DFT results

| compound | case | theory | remark | isotropic ²⁷Al hyperfine coupling a [MHz] | axial ²⁷Al hyperfine coupling b (A∥ = a + 2b) [MHz] |
|---|---|---|---|---|---|
| aluminum nitride | nitrogen-nitrogen pair (N(i)–N(i)), charge -1, spin 1/2, about C1 symmetry, nucleus: Al with 5 N at 1.93 to 2.04 Å, 2.04 Å from the atom with the most spin | HSE06 | the isotropic part lacks core polarization | -8.13 | 3.80 |